formula & symmetry & functional & remark & energy relative to the Imm2 order with 100% unlike pairs [meV/atom] \\
\hline
triclinic Al3Co3Li3Nb2Ta & #1 & DFT (LDA) & doubtful: it includes the strain energy of another functional's geometry & 171.8 \\